LAK gives interstitial chlorine in an m-ZrO2(010) stack contacted on both sides by TiN(001) electrodes, with an O excess of 5.5 nm⁻² (distance to the outermost electrode plane 2.3 Å, interface 1, sheet density 9.2×10¹³ cm⁻²) (remark: one site in one model; only its sign was checked against measurements) a change in electron barrier height, ΔΦB,n (positive = higher EWF) of 0.06 eV.

HSE06 gives W on Zr's site in a stack of orthorhombic Hf0.5Zr0.5O2 between W(001) electrodes with 6.0 more O per nm² (2.6 Å off the electrode's outermost plane at interface 1, site: 7 O, 7.5×10¹³ per cm²) (remark: one site in one model; only its sign was checked against measurements) a change in electron barrier height, ΔΦB,n (positive = higher EWF) of -0.03 eV.

HSE06 gives Cl-for-O substitution in the TaN(001)/a-Al2O3/TaN(001) stack (excess O: 4.8 nm⁻²) (d = 2.0 Å from the electrode's outermost plane, interface 1, 2 Al + 1 Ta coordination, 8.0×10¹³ cm^-2) (remark: one site in one model; only its sign was checked against measurements) a change in electron barrier height, ΔΦB,n (positive = higher EWF) of -0.18 eV.

r2SCAN predicts that interstitial C in a stack of a-Al2O3 between Mo(110) electrodes, O-enriched by 6.2 per nm² (8.9×10¹³ defects/cm² in the electrode's outermost atomic layer at interface 1) (remark: one site in one model; only its sign was checked against measurements) has a change in electron barrier height, ΔΦB,n (positive = higher EWF) of 0.18 eV.

r2SCAN predicts that interstitial H in a stack of a-Al2O3 between W(110) electrodes, O-enriched by 6.2 per nm² (depth in electrode 3.8 Å (from interface 1), sheet density 8.8×10¹³ cm⁻²) (remark: one site in one model; only its sign was checked against measurements) has a change in electron barrier height, ΔΦB,n (positive = higher EWF) of 0.02 eV.

HSE06 gives interstitial C in a stack of orthorhombic Hf0.5Zr0.5O2 between TiN(111) electrodes with 5.6 more O per nm² (1.4 Å from the electrode's outer plane at interface 1, 6.3×10¹³ per cm²) (remark: one site in one model; the defect moves or rebonds away from this site; run without spin; only its sign was checked against measurements) a change in electron barrier height, ΔΦB,n (positive = higher EWF) of 0.19 eV.

HSE06 gives La on Hf's site in a stack of monoclinic HfO2(010) between TiN(001) electrodes (2.8 Å from the electrode's outer plane at interface 1, at a site bonded to 7 O, 9.4×10¹³ per cm²) (remark: one site in one model; only its sign was checked against measurements) a change in electron barrier height, ΔΦB,n (positive = higher EWF) of 0.28 eV.

r2SCAN predicts that the O vacancy in TaN(001)/a-HfO2/TaN(001) (d = 2.1 Å from the electrode's outermost plane, interface 1, 3 Hf + 1 Ta coordination, 8.0×10¹³ cm^-2) (remark: one site in one model; only its sign was checked against measurements) has a change in electron barrier height, ΔΦB,n (positive = higher EWF) of 0.07 eV.

r2SCAN predicts that Mg on Al's site in a stack of amorphous Al2O3 between Ru(0001) electrodes (2.4 Å from the electrode's outer plane at interface 1, at a site bonded to 3 O + 2 Ru, 10.5×10¹³ per cm²) (remark: one site in one model; only its sign was checked against measurements) has a change in electron barrier height, ΔΦB,n (positive = higher EWF) of 0.27 eV.

r2SCAN predicts that substitutional Al at the Ti site in an amorphous Ta2O5 stack between TiN(001) electrodes with 5.2 extra O/nm² (electrode plane in contact with the oxide, interface 1, first shell of 5 N + 1 O, defect coverage 8.6×10¹³ cm⁻²) (remark: one site in one model; only its sign was checked against measurements) has a change in electron barrier height, ΔΦB,n (positive = higher EWF) of 0.08 eV.

r2SCAN gives F-for-C substitution in a monoclinic HfO2(001) stack with Ti3AlC(001) electrodes on both sides (at a depth of 2.1 Å into the electrode from interface 1, bonded to 6 Ti, 7.5×10¹³ cm⁻²) (remark: one site in one model; includes a wider rearrangement of the stack; only its sign was checked against measurements) a change in electron barrier height, ΔΦB,n (positive = higher EWF) of 0.05 eV.

PBEsol gives O on N's site in a stack of amorphous SiO2 between TaN(001) electrodes with 4.0 more O per nm² (at a depth of 3.5 Å into the electrode from interface 2, bonded to 6 Ta, 8.0×10¹³ cm⁻²) (remark: one site in one model; the defect moves or rebonds away from this site; only its sign was checked against measurements) a change in electron barrier height, ΔΦB,n (positive = higher EWF) of -0.02 eV.